1. Ag₂KPSe₄ (#23), in the unit cell of KAu₂PSe₄: HSE calculated minimum vertical band gap 2.107 eV, directional harmonic mean hole mass ⟨1/m_h*⟩⁻¹ 0.518 mₑ
2. RuSiZr (#62): GAM electronic DOS in a window of about ±0.4 eV centered on the Fermi energy 0.667 states/eV per atom
3. Co₂Ga₂IrNi₃ (#115), +1.5% (001) biaxial strain: PBEsol+DMFT largest paramagnetic-state d-shell local moment at long times 1.325 Bohr magnetons, largest equal-time local magnetic moment of any d shell 1.757 Bohr magnetons, quasiparticle mass renormalisation 2.990
4. CdMgSe₄Zn₂ (#119): MACE-MPA-0 (machine-learned potential) lowest Γ-point phonon frequency excluding acoustic modes (imaginary reported as negative) -50.65 cm⁻¹
5. Ga2AsSb (R3m): GGA-PBEsol enthalpy of formation -0.19 eV/atom
6. rock-salt GeC (Fm-3m): GFN1-xTB (tight binding) average volume per atom 10.6 Å³/atom
7. FePd₁₂Pt₃ (#123), under 5 GPa pressure: GGA-PBEsol electronic DOS in a window of about ±0.4 eV centered on the Fermi energy 1.388 states/eV per atom, spin polarization ratio near the Fermi energy -7.47 %, maximum atom-resolved spin moment 3.238 Bohr magnetons
8. vanadium(II) sulfide (VS) (#225): HSE (remark: not the ground state; doubtful: it includes the strain energy of another functional's geometry) enthalpy of formation -1.47 eV/atom [experiment: VS (phase not stated): formation enthalpy -45 kcal/mol (298 K)]